According to DFT-r2SCAN, the Mo Σ3(112) GB with interstitial O at site 3 has a grain boundary segregation energy per defect of -1.52 eV, a grain boundary energy of -1.32 J m-2, an excess volume per unit area of 0.682 Å and a specific resistance γR of 1.512 fΩ m².
At the DFT-r2SCAN level, the Mo Σ7(123) GB with a tight-site vacancy in a 2-fold supercell shows a grain boundary segregation energy per defect of -1.54 eV, a grain boundary energy of 2.66 J m-2, an excess volume per unit area of 0.358 Å and a specific resistance γR of 0.9323 fΩ m².
At the PET-MAD (a learned potential) level, a Σ5(210) grain boundary in copper with oxygen replacing the host atom at both the large-volume and the small-volume site shows a grain boundary segregation energy per defect of -1.12 eV and an excess volume per unit area of 1.57 Å.
At the PET-MAD (a learned potential) level, the Cu Σ13(320) GB with two S interstitials (sites 1 and 3) shows a grain boundary segregation energy per defect of -0.764 eV and an excess volume per unit area of 1.66 Å.
At the PET-MAD (a learned potential) level, a (11-23) grain boundary in Ru with S in hole 1 and its roomy atom taken out shows a grain boundary segregation energy per defect of -2.04 eV, a grain boundary energy of 0.561 J m-2 and an excess volume per unit area of 0.620 Å.
At the DFT-r2SCAN level, a Σ13(320) grain boundary in Mo, second form, with C in hole 1 and O in hole 2 shows a grain boundary segregation energy per defect of -2.41 eV, a grain boundary energy of 0.0434 J m-2 and an excess volume per unit area of 0.457 Å.
According to PET-MAD (a learned potential), a Σ5(310) grain boundary in Mo with C for its roomy atom has a grain boundary segregation energy per defect of -0.892 eV and an excess volume per unit area of 0.423 Å.
According to PET-MAD (a learned potential), a (10-14) grain boundary in Ru with O for its roomy atom and S for its tight atom has a grain boundary segregation energy per defect of -1.48 eV, a grain boundary energy of -0.163 J m-2 and an excess volume per unit area of 1.21 Å.
At the PET-MAD (a learned potential) level, a Σ17(530) boundary in molybdenum with its loosely packed atom missing and S in place of its tightly packed atom shows a grain boundary segregation energy per defect of -2.33 eV and an excess volume per unit area of 0.541 Å.
At the PET-MAD (a learned potential, grain ang: 16, relaxed ang: 12) level, a Σ19(116) grain boundary in Cu with C in hole 2 and C for its roomy atom and its tight atom taken out shows a grain boundary segregation energy per defect of -1.15 eV, a grain boundary energy of -0.138 J m-2 and an excess volume per unit area of 0.555 Å.
According to PET-MAD (a learned potential), a Σ3(111) grain boundary in W with S in hole 1 has a grain boundary segregation energy per defect of -3.11 eV and an excess volume per unit area of 0.917 Å.
According to r2SCAN (our DFT code, relaxing), a Σ7 twist (111) grain boundary in Ir with Cl for its roomy atom has a grain boundary segregation energy per defect of -1.57 eV and an excess volume per unit area of 0.521 Å.
At the PET-MAD (a learned potential) level, a 2-fold supercell of the Σ3(112) tungsten grain boundary with chlorine in interstice 1 and sulfur replacing the host atom at the spacious site shows a grain boundary segregation energy per defect of -1.53 eV and an excess volume per unit area of 1.28 Å.
According to PET-MAD (a learned potential), a (21-30) grain boundary in Ru with O in hole 1 and O for its roomy atom and O for its tight atom has a grain boundary segregation energy per defect of -1.38 eV, a grain boundary energy of -0.671 J m-2 and an excess volume per unit area of 1.06 Å.
At the DFT-r2SCAN level, a Σ11(332) grain boundary in W with B at interstitial site 2, O at interstitial site 3 and Si at the most open substitutional site shows a grain boundary segregation energy per defect of -2.07 eV, a grain boundary energy of -1.65 J m-2, an excess volume per unit area of 1.21 Å and a specific resistance γR of 1.473 fΩ m².
At the PET-MAD (a learned potential) level, the Rh Σ3(111) grain boundary with Cl substituted at both the loose and tight sites (3× supercell) shows a grain boundary segregation energy per defect of -0.832 eV, a grain boundary energy of -1.39 J m-2 and an excess volume per unit area of 2.77 Å.
According to PET-MAD (a learned potential), a 2-fold supercell of the Σ5(310) tungsten grain boundary with boron and carbon co-segregated to interstitial sites 1 and 2 respectively has a grain boundary segregation energy per defect of -3.13 eV, a grain boundary energy of -1.01 J m-2 and an excess volume per unit area of 0.630 Å.
According to PET-MAD (a learned potential), the W Σ11(332) GB with B and O co-segregated to interstitial sites 2 and 3 respectively has a grain boundary segregation energy per defect of -2.68 eV, a grain boundary energy of -1.30 J m-2 and an excess volume per unit area of 0.639 Å.
According to r2SCAN (VASP, on a learned potential's structure, coarse mesh), a Σ9(221) grain boundary in Ir with H in hole 1 and H in hole 2 and H in hole 3 has a grain boundary segregation energy per defect of -0.675 eV.
According to PET-MAD (a learned potential), the Cu Σ11(332) grain boundary with C at interstitial site 2 and S substituted at the tight site has a grain boundary segregation energy per defect of 0.484 eV, a grain boundary energy of 1.29 J m-2 and an excess volume per unit area of 0.982 Å.
At the LDA (VASP, on a learned potential's structure) level, a Σ13(510) grain boundary in Cu, second form, with its roomy atom taken out and its tight atom taken out shows a grain boundary segregation energy per defect of -1.17 eV and a grain boundary energy of 1.32 J m-2.
At the r2SCAN (VASP, on a learned potential's structure, coarse mesh) level, a (21-30) grain boundary in Ru (structure 2) with a vacancy at the tight site shows a grain boundary segregation energy per defect of -0.92 eV and a grain boundary energy of 2.84 J m-2.
According to PET-MAD (a learned potential), a (10-12) grain boundary in Ru with C at interstitial site 2, in a 2-fold supercell has a grain boundary segregation energy per defect of -0.791 eV and an excess volume per unit area of 0.210 Å.
According to LDA (VASP), a Σ19(331) grain boundary in Co with C for its roomy atom has a grain boundary segregation energy per defect of -0.313 eV and a grain boundary energy of 1.11 J m-2.
According to PET-MAD (a learned potential), the P-doped Ir Σ3(111) GB (substitution at the open site, 2-fold cell) has a grain boundary segregation energy per defect of -0.601 eV and an excess volume per unit area of 1.11 Å.
At the PET-MAD (a learned potential) level, a Σ13(320) grain boundary in Rh with S for its tight atom shows a grain boundary segregation energy per defect of -1.05 eV, a grain boundary energy of 0.774 J m-2 and an excess volume per unit area of 0.669 Å.
At the PET-MAD (a learned potential) level, the Ir Σ19(331) GB with Si_Ir at the loose site shows a grain boundary segregation energy per defect of -0.824 eV and an excess volume per unit area of 1.02 Å.
According to PET-MAD (a learned potential), a Σ = 5 (210) rhodium grain boundary with silicon segregated to the tight substitutional site has a grain boundary segregation energy per defect of -1.60 eV, a grain boundary energy of -0.211 J m-2 and an excess volume per unit area of 0.910 Å.
At the PET-MAD (a learned potential) level, a Σ7(123) grain boundary in W with O in hole 3 shows a grain boundary segregation energy per defect of -3.11 eV and an excess volume per unit area of 0.613 Å.
According to PET-MAD (a learned potential), a (10-13) grain boundary in Ru with C in hole 1 and S for its tight atom has a grain boundary segregation energy per defect of -0.691 eV, a grain boundary energy of -0.371 J m-2 and an excess volume per unit area of 0.927 Å.
According to PET-MAD (a learned potential), a Σ17(410) grain boundary in W with C at interstitial site 1 has a grain boundary segregation energy per defect of -2.58 eV and an excess volume per unit area of 0.333 Å.
At the PET-OMATPES (a learned potential) level, a Σ9(221) grain boundary in Co with P in hole 1 shows a grain boundary segregation energy per defect of -0.837 eV, a grain boundary energy of 0.611 J m-2 and an excess volume per unit area of 0.639 Å.